GGA-PBEsol predicts that gold(001) surface (10.2 Å film) has a mean distance to the nearest neighbour of 2.863 Å, a distance between the film's outermost nuclei of 8.084 Å and a shortest distance between two atoms of 2.858 Å. GGA-PBE predicts that WTiO4(100) surface (#119) (3.9 Å film) has a mean distance to the nearest neighbour of 1.863 Å, a distance between the film's outermost nuclei of 2.873 Å and a shortest distance between two atoms of 1.777 Å. GGA-PBE predicts that TiTaRu2(110) surface (#123) (4.4 Å film) has a mean distance to the nearest neighbour of 2.565 Å, a distance between the film's outermost nuclei of 2.169 Å and a shortest distance between two atoms of 2.562 Å. GGA-PBE predicts that the (100) surface of In2AlNAs2 (Imm2) (5.8 Å film) has a mean distance to the nearest neighbour of 2.293 Å, a distance between the film's outermost nuclei of 4.898 Å and a shortest distance between two atoms of 1.868 Å. r2SCAN+D3(BJ) gives a 2D sheet of TaSTe (#160) (2 layers) a mean distance to the nearest neighbour of 2.577 Å, a height between the outermost atoms of 9.925 Å and a mean spacing of the layers of 6.581 Å. GGA-PBEsol gives the (11-20) surface of NaNbO3 (R3c) (11.0 Å film) a mean distance to the nearest neighbour of 1.972 Å, a distance between the film's outermost nuclei of 10.25 Å and a shortest distance between two atoms of 1.785 Å. GGA-PBE predicts that GaIn2H9 (#164) (remark: doubtful) has a mean distance to the nearest neighbour of 1.836 Å. GGA-PBE predicts that rubidium auride(110) surface (#221) (11.9 Å film) has a mean distance to the nearest neighbour of 3.570 Å, a distance between the film's outermost nuclei of 8.863 Å and a shortest distance between two atoms of 3.569 Å. GGA-PBEsol gives the (001) surface of rock-salt SrO (Fm-3m) (12.8 Å film) a mean distance to the nearest neighbour of 2.507 Å, a distance between the film's outermost nuclei of 10.21 Å and a shortest distance between two atoms of 2.475 Å. GGA-PBE predicts that ordered Zr0.5Ti0.5N(100) surface (#12) (13.3 Å film) has a mean distance to the nearest neighbour of 2.140 Å, a distance between the film's outermost nuclei of 11.25 Å and a shortest distance between two atoms of 1.983 Å. GGA-PBEsol gives CaMgC2N4(010) surface (#12) (6.9 Å film) a mean distance to the nearest neighbour of 1.481 Å, a distance between the film's outermost nuclei of 5.182 Å and a shortest distance between two atoms of 1.231 Å. GGA-PBE predicts that the (110) surface of GeSe2 (I-42d) (12.8 Å film) has a mean distance to the nearest neighbour of 2.346 Å, a distance between the film's outermost nuclei of 12.93 Å and a shortest distance between two atoms of 2.179 Å. GGA-PBE gives a (10-10) film of AlN (about 14 Å thick, with Sc for the outermost Al) a mean distance to the nearest neighbour of 1.906 Å, a height between the outermost atoms of 12.07 Å and a distance from a replaced site to the nearest atom of the rest of the film of 2.005 Å. GGA-PBEsol predicts that a (110) film of NiAl (about 10 Å thick, with Fe for the outermost Al) has a mean distance to the nearest neighbour of 2.429 Å, a height between the outermost atoms of 8.097 Å and a distance from a replaced site to the nearest atom of the rest of the film of 2.453 Å. GGA-PBEsol predicts that AlB2-type hafnium diboride(11-20) surface (10.9 Å film) has a mean distance to the nearest neighbour of 2.008 Å, a distance between the film's outermost nuclei of 9.504 Å and a shortest distance between two atoms of 1.725 Å. GGA-PBE predicts that the (10-10) surface of FePd (R-3m) (6.3 Å film) has a mean distance to the nearest neighbour of 2.528 Å, a distance between the film's outermost nuclei of 5.099 Å and a shortest distance between two atoms of 2.402 Å.